First-principles data

According to HSE06 on r2SCAN geometries, an O vacancy holding one H (charge 0; as H on metal; the missing O was bonded to 3 Ga; nearest metals Ga at 1.6 Å, Ga at 2.2 Å, Ga at 2.6 Å, Ga at 2.8 Å and Ga at 3.1 Å) in amorphous oxide of In and Ga in the atomic ratio 1:2 (remark: not checked against measurements; a learned potential made the glass; this form is never the stable one in HSE06) has a standard deviation of the whole ESR pattern from In, Ga and H hyperfine splittings of 206.7 mT, a standard deviation of the whole ESR pattern from In, Ga and H hyperfine splittings (without the nucleus that adds most) of 54.5 mT and a participation ratio of the spin (as a share of a cell of about 180 atoms) of 0.040.